Computed values

| compound | space group | case | theory | result |
|---|---|---|---|---|
| trigonal Li2GeF6 | P321 | - | r2SCAN | shear modulus 28.3 GPa; Young's modulus 71.5 GPa; Poisson ratio 0.26; density 3.60 g/cm³; hydrostatic bulk modulus 49.3 GPa; universal anisotropy index 0.13 |
| Pt2Cu3Au2 | C2/m | - | r2SCAN | permittivity at 633 nm (ε1) -11; permittivity at 633 nm (ε2) 18 |
| Sc4ZnGeC2 | P-6m2 | - | r2SCAN | bulk modulus 94 GPa |
| rhombohedral PuTlNa2Cl6 | R3 | - | r²SCAN+rVV10 shifted to the HSE06 gap | refractive index at long wavelengths 1.68; electronic permittivity 2.83; refractive index at 589 nm 1.70; birefringence at long wavelengths 0.014; birefringence at 589 nm 0.015; Abbe number 46 |
| monoclinic MnZrSb2 | C2/m | 121Sb Mössbauer spectroscopy | r2SCAN | mean isomer shift against InSb 0.23 mm/s |
| tetragonal Mo2W5V | I4/mmm | - | r2SCAN | reflectance (450 nm) 53 %; reflectance (550 nm) 54 %; reflectance (633 nm) 58 %; reflectance (650 nm) 59 % |
| triclinic GdSeO3F | P-1 | - | r²SCAN shifted to the HSE06 gap | refractive index at 589 nm (at 19° from a) 1.64; refractive index at 589 nm (at 7° from c) 1.76; refractive index at 589 nm (at 9° from b) 1.81 |
| triclinic HgC3NH4Br2 | P-1 | - | r²SCAN+rVV10 | electron density of states mass 3.2 m_e; effective density of conduction states at 300 K 1.5e+20 per cm³; distance to the next conduction band 0.05 eV; hole mass 1.3 m_e; hole density of states mass 1.8 m_e; effective density of valence states at 300 K 6.3e+19 per cm³ |
| orthorhombic BeAg2SiO4 | Pca2_1 | - | r2SCAN | distance to the next valence band 0.00 eV |
| Co4GeAs3 | Pm | - | r2SCAN | bulk modulus 171 GPa |
| rhombohedral AlZn2Pd4La | R-3m | - | r2SCAN | absorption of a small sphere in water (400 to 700 nm) 27 μm²/μm³; absorption of a small sphere in water (700 to 1350 nm) 3.6 μm²/μm³ |
| tetragonal PtCaGeSi2 | I4mm | - | r2SCAN | volume 18.4 Å³ per atom |